{"formula": "borosilicate glass with a 4:15 molar ratio of boron to silicon (model composition Si30B8O72)", "case": "reaction Si-O + HCl → Si-Cl + H-O of one molecule with one Si-O bond, at one 1.61 Å bond picked as typical, with the attacked Si bonded to 4 O, and the leaving O to 2 Si at an angle of 144° to the bond", "xc": "r2SCAN+rVV10", "remark": "this method missed its lab check on reaction energies; the glass is a bond-switching model", "reaction Gibbs energy at 25 °C and 1 bar partial pressure of each gas [eV]": 1.36, "reaction Gibbs energy at 400 °C and 1 bar partial pressure of each gas [eV]": 1.93, "reaction Gibbs energy at 900 °C and 1 bar partial pressure of each gas [eV]": 2.64}